Computed values

## amorphous SiO2 with 2.1 OSiMe3 and 2.1 OH per nm², Cl atom (bonded to Si of the surface) of reacted BCl3 (split into CH3BCl2 (with CH3 from the slab, with no bond to the surface) and Cl (on Si)), coverage 0.69 per nm²
PBEsol ΔSCF on r²SCAN+rVV10 geometries results
remark: its lab check passed, but had no case like this; one small patch, and a learned potential made the glass; the surface is metastable, as it has a lower form; other products may be lower
Cl 2p3/2 binding energy (referenced to the vacuum level of the adsorbate-free surface, calibrated to one measured line): 204.52 eV

## bare C54-TiSi2(001), Cl atom (in Cl2MoO; bonded to Mo, and to Ti of the surface; Cl-Mo 2.44 Å, Cl-surface Ti 2.58 Å) of reacted MoOCl4 (split into Cl2Mo (on Si and Ti), O (on Si and Ti) and 2 × Cl (on Ti)), coverage 0.64 per nm²
RPBE ΔSCF on r²SCAN+rVV10 geometries results
remark: its lab check passed, but had no case like this; the thin slab distorts; the surface is metastable, as it has a lower form; other products may be lower
Cl 2p3/2 core-level binding energy relative to E_F (calibrated against one experimental peak): 198.34 eV